Computed values

[DFT-HSE06] rhombohedral As7 B1 In6 [R3m] (remark: doubtful: it includes the strain energy of another functional's geometry): energy of formation = -0.2 eV/atom
[DFT (LDA)] W4Ir3RhCo2 [C2] (remark: doubtful: it includes the strain energy of another functional's geometry): energy of formation = -0.1 eV/atom
[PET-OMAD-S (machine-learned potential)] triclinic P2 Ru2 S1 Se1 [P-1], ordered P-1 structure with 64% unlike-atom pairs: energy of formation = -0.6 eV/atom
[r2SCAN+rVV10] Mg6GeO8 [Fm-3m] (remark: doubtful: it includes the strain energy of another functional's geometry): energy of formation = -2.9 eV/atom
[r2SCAN+D3(BJ)] Ga3AlN2P2 [Pm] (remark: doubtful: it includes the strain energy of another functional's geometry): energy of formation = -0.5 eV/atom
[DFT-r2SCAN] monoclinic C4 Nb2 Ta1 Ti1 [P2/m]: energy of formation = -0.8 eV/atom
[rVV10] HfZr2TiTe8 [P2/m]: energy of formation = -0.8 eV/atom
[SCAN] tetragonal Nb3 Se2 [I4/mmm] (remark: doubtful: it includes the strain energy of another functional's geometry): energy of formation = -0.7 eV/atom
[DFT-PBEsol] Au6In2Bi [C2/m]: energy of formation = -0.1 eV/atom
[DFT-PBEsol] tetragonal Ag1 Be1 Na1 Se4 Si1 [I-4], ordered I-4 structure with 33% unlike-atom pairs: energy of formation = -0.5 eV/atom
[r2SCAN+D3(BJ)] orthorhombic Lu1 Si2 Y1 [Amm2]: energy of formation = -0.9 eV/atom
[SCAN] rhombohedral Ca1 In2 [R-3m] (remark: doubtful: it includes the strain energy of another functional's geometry): energy of formation = -0.3 eV/atom